HSE06 predicts that orthorhombic BaCaCoNaN (space group Imma, #74) has a mean atomic volume of 22.3 Å³ per atom.
PBEsol predicts that the (101) face of tetragonal Hf₅Ru₄In (space group P4/mmm, #123) (slab thickness = 9.4 Å) has a γ_surf of 2.59 J/m2.
r2SCAN predicts that a neutral Si vacancy (8-fold site) in Zr5Si4 (space group P63/mcm) (36-atom cell) has a D(E) averaged from about 0.4 eV below to about 0.4 eV above EF of 0.511 states/eV per atom.
r2SCAN+D3(BJ) gives a Sb atom occupying a Te lattice site (site 4 of 4) in monoclinic HfZr₃Se₄Te₄ (space group Cm, #8) (x_Sb = 12.5%) a D(E) averaged from about 0.4 eV below to about 0.4 eV above EF of 0.224 states/eV per atom.
r2SCAN gives the (101̄0) face of hexagonal ZrTiGe (space group P6̄2m, #189) (slab thickness = 6.1 Å) a D(E) averaged from about 0.2 eV below to about 0.2 eV above EF of 1.420 states/eV per atom.
HSE06 predicts that the (110) face of tetragonal Y₃Ru₂Au (space group P4/mmm, #123) (slab thickness = 9.6 Å) has a calculated energy band gap of 0.00 eV.
r2SCAN predicts that the (110) face of tetragonal Ca₂BiAs (space group P4/mmm, #123) (slab thickness = 5.0 Å) has an electron work function of 3.64 eV.
PBEsol predicts that the (100) surface of Cu5Zn2Al (space group I4/mmm) (9.3 Å film) (remark: doubtful) has a D(E) averaged from about 0.2 eV below to about 0.2 eV above EF of 0.272 states/eV per atom.
r2SCAN+rVV10 gives a neutral H interstitial in TaMn2S6 (space group C2/m) (27-atom cell, from the pure elements) a defect formation enthalpy ΔHf of 0.45 eV.
r2SCAN gives ZrTiPd (space group P4/nmm) a mean atomic volume of 18.0 Å³ per atom.
LDA predicts that a neutral Al vacancy (site 1 of 4) in tetragonal CuAl₇ (space group P4/mmm, #123) (supercell of 32 atoms, under aluminum-rich conditions) (remark: doubtful: it includes the strain energy of another functional's geometry) has a defect formation enthalpy ΔHf of 0.81 eV.
TPSS predicts that a neutral In-on-Al antisite defect (site 2 of 2) in tetragonal In₂Al₃P₅ (space group I4̄m2, #119) (vs. pure elements, 30 atoms/cell) (remark: doubtful: it includes the strain energy of another functional's geometry) has a defect formation enthalpy ΔHf of 0.93 eV.